Calculated properties

Task: estimate the PET-OMat-S (machine-learned potential) result for nickel indium carbide (Ni6In2C) [Fm-3m, no. 225].
Answer: lowest zone-center optical phonon frequency (negative if imaginary) 88.63 cm-1

Task: estimate the PBEsol result for cobalt silicide (Co3Si) [P63/mmc, no. 194].
Answer: volume 10.1 Å3/atom

Q: What does PBEsol+D3 give for cadmium zinc telluride (CdZn4Te5) [R3m, no. 160]?
A: The electron band mass is 0.08 m_e.

Task: estimate the PET-MAD-S 1.6+D3(BJ) (machine-learned potential) result for CaC2-III.
Answer: lowest zone-center optical phonon frequency (negative if imaginary) 113.2 cm-1